First-principles data

GeBiSbTe4, 2D form, uniaxially strained in-plane by +1%, normal to a shortest lattice vector / DFT (PBE) / resulting in-plane strain in the transverse direction -0.185 %